First-principles data

compound  space group  theory  polycrystalline transverse sound velocity [km/s]  Θ_D (elastic) [K]
YScTa₂O₈  P2, #3  MACE-MPA-0 (machine-learned potential)  2.784  399.8
ordered MgGeCSe₀.₅S₀.₅  Fmm2, #42  PET-MAD-S 1.6 (machine-learned potential)  3.407  435.6